MgHg₂ZnS₄ (space group R3m)
functional: PBEsol
K0: 62 GPa

BaAu₂In₂ (space group I4/mmm)
functional: PBEsol
K0: 66 GPa

VAuAl (space group P6₃/mmc)
functional: HSE12
remark: not the ground state
K0: 123 GPa

Hf₂ZrPtS₈ (space group C2/m)
functional: MACE-MPA-0 (machine-learned potential)
K0: 43 GPa